[r²SCAN+rVV10] triclinic Cu₂CSe₃ (space group P1): D_calc = 5.39 g/cc, energy above the lowest-energy combination of other phases = 83 meV/atom, cohesion energy = 4.07 eV per atom, electronic density of states at the Fermi level N(EF) = 0.32 per eV per atom
[r²SCAN] tetragonal Ba₂CuSe₃ (space group P4/nmm): D_calc = 5.86 g/cc, energy above the lowest-energy combination of other phases = 188 meV/atom, cohesion energy = 4.07 eV per atom, electronic density of states at the Fermi level N(EF) = 0.11 per eV per atom
[r²SCAN] cubic Ti₃Mn₃C (space group Fd3̄m), nonmagnetic calculation: formation enthalpy = -0.2 eV per atom
[PBEsol] Cr2GaN (space group P63/mmc): bulk modulus K = 185 GPa
[r²SCAN] Ba3Ni2O6 (space group I4/mmm): shear modulus = 50.8 GPa, elastic modulus (E) = 131 GPa
[HSE06] FeSc3O6 (space group Ia-3): formation enthalpy = -3.2 eV per atom
[r²SCAN] monoclinic ScIrO₄ (space group P2₁/c) (remark: not an altermagnet): current spin polarization along the optimal direction = 0.00 %, largest altermagnetic band splitting = 0.00 eV, average altermagnetic spin splitting = 0.000 eV
[r²SCAN+rVV10] orthorhombic LiSm₂YTe₅ (space group Cmc2₁): formation enthalpy = -1.6 eV per atom